HISS run on three-coordinated Si defect (2 × Si, 1 × O neighbors) near the interface of Si(001) with HfSiO4, 0.7 Å into the Si from interface 1, the upper (001) face of Si against HfSiO4, total charge +1, reaction: Si-H + H in a bond of the channel → bare Si + H2 (remark: one path at one site in one model; the reactants have a lower arrangement; the same calculation in HSE06 missed its lab check) finished: forward reaction barrier = 1.13 eV, EFS − EIS = 0.37 eV
LC-ωPBE run on unsaturated bond on a Ge atom bonded to three other Ge atoms, close to the interface of GeO2 on Ge(001), 1.5 Å into the Ge from interface 2, total charge 0, reaction: Ge• + NH3 → Ge-NH2 + H (remark: one path at one site in one model; the bonds that change differ from those named; the released atom ends up bonded, not free; not checked against measurements) finished: forward reaction barrier = 0.88 eV
RPBE run on a Si dangling bond (backed by three C) near the interface of SiO2 on the polar faces of 4H-SiC (model 3), 0.6 Å into the 4H-SiC from interface 1, the Si face, (0001), of 4H-SiC against SiO2, total charge 0, reaction: Si• + NH3 → Si-NH2 + H (remark: one path at one site in one model; the bonds that change differ from those named; the released atom ends up bonded, not free; not checked against measurements) finished: forward reaction barrier = 0.72 eV, activation energy of the reverse reaction = 1.42 eV, EFS − EIS = -0.70 eV
HSE06 run on a Si dangling bond (backed by one Ge, one O and one Si) near the interface of HfO2/SiO2 on Si0.75Ge0.25(001) strained to Si, 0.6 Å into the Si0.75Ge0.25 from interface 1, the upper (001) face of Si0.75Ge0.25 against SiO2, total charge 0, reaction: Si-H + H2S → Si-SH + H2 (remark: one path at one site in one model; the molecule starts bonded to another atom; an end point may not be fully relaxed; the reactants have a lower arrangement; not checked against measurements) finished: forward reaction barrier = 3.52 eV